DFT results

* gas-phase ion-pair formation e⁻ + SnMe3Ph → SnMe2Ph⁺ + CH3⁻ + e⁻: PBE0-D3(BJ)//ωB97X-D3(BJ) (remark: not checked against measurements) thermochemical threshold energy at 0 K 9.01 eV